DFT results

According to a hydrogen-like model (on r2SCAN's band mass), lanthanum replacing calcium (La_Ca) in orthorhombic CaCdO2 (No. 62) (remark: a hydrogen-like estimate) has a HSE06 trap depth of the deepest defect level, relative to the nearest band edge of 0.01 eV and a HSE06 depth of the La donor level below the CBM of 0.01 eV.
According to a hydrogen-like model (on r2SCAN+rVV10's band mass), Br on S's site in Ac4TeSeS4 (P21/m) (remark: a hydrogen-like estimate) has a HSE06 trap depth of the deepest defect level, relative to the nearest band edge of 0.03 eV and a HSE06 depth of the Br donor level below the CBM of 0.03 eV.
At the a hydrogen-like model (on r2SCAN+rVV10's band mass) level, a hydrogen interstitial (H_i) in cubic lithium indate (No. 227) (remark: a hydrogen-like estimate) shows a HSE06 trap depth of the deepest defect level, relative to the nearest band edge of 0.00 eV and an E_C − E_D of interstitial hydrogen (HSE06) of 0.00 eV.
At the a hydrogen-like model (on r2SCAN+rVV10's band mass) level, Hf on Bi's site in Bi3InS6 (R3m) (remark: a hydrogen-like estimate) shows a HSE06 trap depth of the deepest defect level, relative to the nearest band edge of 0.00 eV and a HSE06 depth of the Hf donor level below the CBM of 0.00 eV.
At the a hydrogen-like model (on r2SCAN+rVV10's band mass) level, La on Cd's site in CdGa4Sb4Se (R3m) (remark: a hydrogen-like estimate) shows a HSE06 trap depth of the deepest defect level, relative to the nearest band edge of 0.01 eV and a HSE06 depth of the La donor level below the CBM of 0.01 eV.
At the the study of a defect in HSE06 (on r2SCAN's structures) level, lanthanum replacing zinc (La_Zn) in rhombohedral Zn2Sc2O5 (No. 160) shows a HSE06 trap depth of the deepest defect level, relative to the nearest band edge of 0.12 eV and a HSE06 depth of the La donor level below the CBM of 0.12 eV.
According to a hydrogen-like model (on r2SCAN's band mass), lanthanum replacing calcium (La_Ca) in monoclinic Ca2CdO3 (No. 15) (remark: a hydrogen-like estimate) has a HSE06 trap depth of the deepest defect level, relative to the nearest band edge of 0.02 eV and a HSE06 depth of the La donor level below the CBM of 0.02 eV.
At the a hydrogen-like model (on r2SCAN's band mass) level, bromine replacing sulfur (Br_S) in hawleyite (cadmium monosulfide) (remark: a hydrogen-like estimate) shows a HSE06 trap depth of the deepest defect level, relative to the nearest band edge of 0.03 eV and a HSE06 depth of the Br donor level below the CBM of 0.03 eV.